Simulation summary

- bare Si(100), with buckled dimers (p(2×2)) versus amorphous Si3N4 with 4.3 NH2 and 4.3 NH per nm², initial uptake of SiH3Cl with no inhibitor, precursor at 10 Pa: transition-state theory on optB88-vdW//r2SCAN+rVV10 (no better than guessing on published processes) (remark: r2SCAN+rVV10 missed its lab check on sticking probabilities; first steps on ideal surfaces, not a film's selectivity; one patch of a glass that a learned potential made; the slab has a lower form; this approach missed its lab check on selectivity) log₁₀ of the uptake rate on bare Si relative to that on Si$_{3}$N$_{4}$ (T = 400 °C) 1.4, log₁₀ of the uptake rate on bare Si relative to that on Si$_{3}$N$_{4}$ (T = 500 °C) 1.2, log₁₀ of the uptake rate on bare Si relative to that on Si$_{3}$N$_{4}$ (T = 600 °C) 0.4